DD-r2SCAN gives B on Be's site next to F on O's site in wurtzite BeO (space group P63mc) (in its lowest form at each charge) (remark: not checked against measurements) a P_min (q = 0), lowest principal value of the elastic dipole tensor Pij (P > 0 for expansion) of -2.1 eV, a middle principal value of the elastic dipole tensor Pij at q = 0 (positive = expands the crystal) of 4.1 eV and an elastic dipole tensor, max. principal value (q = 0, > 0 for expansion) of 20.8 eV.